Task: estimate the r²SCAN result for La12MgNi6 [Im-3].
Answer: formation enthalpy -0.22 eV/atom

Q: What does r²SCAN give for YScGaGe [Amm2]?
A: The formation enthalpy is -0.84 eV/atom.